According to GGA-PBEsol, orthorhombic TiC3O8 (Cmmm) (remark: doubtful) has an energy of formation of -0.3 eV/atom.
According to DFT-LDA, orthorhombic In2NAs (Pmm2) has an energy of formation of -0.1 eV/atom.
At the GGA-PBE level, tetragonal Sc2Ni2Al (P4/mbm) shows an energy of formation of -0.5 eV/atom.
At the PBE+U level, hexagonal Cd4FeGaO7 (P63/mmc) shows an energy of formation of -1.5 eV/atom.
At the PW91 level, rhombohedral K2TaNbO6 (R3m) shows an energy of formation of -2.7 eV/atom.
According to GGA-PBEsol, KAgTa2O6 (R32) has an energy of formation of -2.4 eV/atom.
At the LAK level, monoclinic SnSiO4 (Cc) (remark: doubtful: it includes the strain energy of another functional's geometry) shows an energy of formation of -2.3 eV/atom.
According to r²SCAN, Ag2MgHgAs2S6 (P1) has an energy of formation of -0.4 eV/atom.
According to PBE+D3(BJ), monoclinic WTaSeTe3 (Pm) has an energy of formation of -0.3 eV/atom.
According to r²SCAN, Pb6C5Ge (Pmm2) has an energy of formation of 1.2 eV/atom.
According to GGA-PBEsol, Y3AlN4 (P-43m) has an energy of formation of -1.4 eV/atom.
At the PET-MAD-S 1.6 (machine-learned potential) level, trigonal TaSi2CGe2 (P3m1) shows an energy of formation of 0.2 eV/atom.